Calculated properties

With transition-state theory on optB88-vdW//r2SCAN+rVV10, we obtain for MoOCl4 adsorbed on a full inhibitor layer of trimethoxy(propyl)silane (bound by Si(nPr)(OMe)3 + H* → SiC5H13O2* + CH4O; 2.8 per nm²), less one molecule per cell, on a-SiO₂ with an OH site density of 4.1 sites/nm² (supercell area 1.45 nm², p_gas = 10 Pa) (remark: not checked against measurements; one patch of a glass that a learned potential made; the slab has a lower form; with estimated vibrations) a log10(equilibrium coverage) of the molecularly adsorbed species at 400 °C, as a fraction of sites and with reactions neglected of -4.4.